Task: estimate the RPBE at r2SCAN's lattice result for the (Oᵢ–Zr(In)) defect complex in cubic In₂O₃ (q = +1, point group C1).
Answer: O–O bond length at the defect 1.484 angstrom

Task: estimate the r2SCAN+rVV10 result for one Li atom on free-standing graphene with a trivacancy (at the highest point of the minimum-energy path through the sheet) (remark: the spin state depends on the k-mesh).
Answer: Hirshfeld magnetic moment of Li 0.00 μB and N↑ − N↓ 0 μB

Task: estimate the r2SCAN result for W at the Σ11 (113)[1-10] symmetric tilt grain boundary in fcc Ir (substituting on the most compressed Ir site, one solute atom per 0.86 nm²) (remark: this method missed its lab check).
Answer: energy change on moving the solute from a substitutional site in bulk Ir to the segregation site 0.06 eV

Task: estimate the r2SCAN-D4//ωB97X-D3(BJ) result for the gas-phase dissociative ionization e⁻ + GeMe(CF3) → Ge(CF3)⁺ (rearranged) + CH3 + 2 e⁻ (remark: not checked against measurements).
Answer: thermochemical reaction threshold ΔE(0 K) 10.00 eV

Q: What does HSE06 give for BaTl₂ (P6₃/mmc) (DFT-r2SCAN optimised crystal structure)?
A: The a-axis ρ₀λ figure of merit in the constant-mean-free-path approximation is 95.6 ×10⁻¹⁶ Ω m², the c-axis ρ₀λ figure of merit in the constant-mean-free-path approximation is 164 ×10⁻¹⁶ Ω m² and the ρλ (constant λ, from direction-averaged σ) is 111 ×10⁻¹⁶ Ω m².

Task: estimate the ωB97M-V//r2SCAN+rVV10 with a CCSD(T) cluster correction result for the reaction F* + H* → HF(g) (recombinative desorption) at the two atoms of one dimer (Ge-F and Ge-H) on hydrogen-passivated (2×1) reconstruction of the silicon (001) surface, outside the reaction site (2.36 nm² surface cell) (remark: not checked against measurements).
Answer: E_rxn to fully separated products 1.79 eV, energy change of reaction up to the adsorbed products 1.56 eV and E_des (product) 0.22 eV

Task: estimate the ωB97M-V//PBE0-D3(BJ) result for the gas-phase reaction SnCl → Sn + Cl (remark: spin-orbit coupling is treated only roughly).
Answer: bond strength as the dissociation enthalpy at T = 298 K 365.4 kJ/mol, Gibbs free energy of reaction at 298 K and 1 bar 341 kJ/mol, Gibbs free energy of reaction at 500 K and 1 bar 325 kJ/mol and Gibbs free energy of reaction at 700 K and 1 bar 307 kJ/mol

Task: estimate the optB86b-vdW on r2SCAN geometries result for copper diffusion via vacancies in MoN (Pnma) (on the Mo site, paired with a V_Mo, axes b < c < a) (remark: the same calculation in r2SCAN missed its lab check; the perfect host can distort, which makes this less sure; a structure wasn't relaxed in its final electronic state).
Answer: extrinsic diffusion activation energy (fixed vacancy concentration) 2.48 eV

Task: estimate the LDA result for rock-salt AlN doped with 16.7 at.% In (cation basis) (unstressed, disorder represented by a single Al₄₀In₈N₄₈ quasirandom cell) (remark: the same calculation in r2SCAN+rVV10 missed its lab check).
Answer: energy referenced to the wurtzite polymorph 401.5 meV per formula unit

Q: What does PBEsol give for HfO₂:Ce (Pca2₁, Ce on 3.12% of cation sites) (unstressed, disorder represented by a single Hf₃₁CeO₆₄ quasirandom cell)?
A: The ⟨ε^S⟩, static relative permittivity is 22.9, the ε11^S (static, a = long axis) is 20.4, the static dielectric constant along b at fixed strain is 25.3 and the static dielectric constant along the polar c axis at fixed strain is 23.1.

Q: What does LDA give for Te-doped anatase TiO₂ (2 Te replacing Ti per 8 f.u.) (one special quasirandom structure, unstressed, P1̄, a ≤ b in the ideal anatase setting, single-domain constant-strain response at 0 K) (remark: the same calculation in r2SCAN+rVV10 missed its lab check)?
A: The secant permittivity along c between ±1 MV/cm is 41.6, the change in c-axis polarization from 0 to 1 MV/cm is 3.60 μC/cm² and the energy stored per unit volume in a 1 MV/cm field parallel to c is 1.80 J/cm³.

Task: estimate the ωB97M-V//ωB97X-D3(BJ) result for the gas-phase dissociation Mo(CF3)Cl5⁺ (rearranged) → Mo(CF3)Cl4⁺ (rearranged) + Cl (remark: not checked against measurements).
Answer: fragmentation energy at 0 K 2.56 eV

Task: estimate the harmonic transition-state theory on rev-vdW-DF2 result for CHC(a) → CH(a) + C(a), Al₃Sc(111), Al/Sc termination (remark: this method missed its lab check on barriers).
Answer: base-10 logarithm of the forward reaction rate constant in s⁻¹ at 200 °C 1.6, base-10 logarithm of the forward reaction rate constant in s⁻¹ at 300 °C 3.7 and base-10 logarithm of the forward reaction rate constant in s⁻¹ at 400 °C 5.1

Task: estimate the r2SCAN on r2SCAN+rVV10 geometries result for a C atom (bonded to 2 O and C, and to Al of the surface) of intact adsorbed acetic acid on pristine Al(111) (surface coverage 0.91 nm⁻²).
Answer: ground-state QTAIM charge of C 0.35 e, Bader charge of C with the core hole (hole charge included) -0.28 e and ΔN_Bader of the adsorbate (core-hole state minus ground state, overestimates charge transfer) 0.51

Q: What does r2SCAN+rVV10 give for Cu(110) slab, initially bare, with N surface coverage of 11.2 atoms per square nanometre (0.72 nm² surface cell) (remark: a rebuilt layer, which a real surface needn't reach)?
A: The initial mean Bader charge on lifted surface Cu with 2 bonds to added N is -0.01 e, the ⟨q_Bader⟩ after modification, lifted surface Cu bonded to 2 added N is 0.53 e, the initial (pre-modification) average length of the surviving Cu–Cu back bonds of a lifted surface Cu that gains 2 N from the added atoms is 2.492 angstrom and the final (post-modification) average length of the surviving Cu–Cu back bonds of a lifted surface Cu that has gained 2 N from the added atoms is 2.607 angstrom.

Q: What does PBE0-D3(BJ) give for gaseous IrH(PF3)4?
A: The molecular dipole is 0.45 D, the energy of the highest occupied molecular orbital (HOMO) is -7.84 eV, the calculated HOMO-LUMO gap is 7.06 eV, the E_ZPE is 134.9 kJ/mol and the standard absolute entropy, 298 K is 626 J/(mol K).